Computed values

HSE06 predicts that the Ba3P2O(010) surface in Pbam, no. 55 (Ba termination above O, from the bulk band edges) (remark: The ionisation energy lies outside the usual range, so it may be wrong) has an electron affinity (EA) of 0.43 eV.
r2SCAN gives the (111) surface of BiInO3 in C2/c (ending in half a plane of O over Bi, from the bulk band edges) an electron affinity (EA) of 2.73 eV.